Crystal & Space group & Method & Density ρ [g cm⁻³] & Atomization energy per atom [eV/atom] & Density of states at the Fermi energy [per eV per atom] \\
\hline
KMnSe2 & R-3m & r2SCAN & 4.29 & 3.31 & 0.262 \\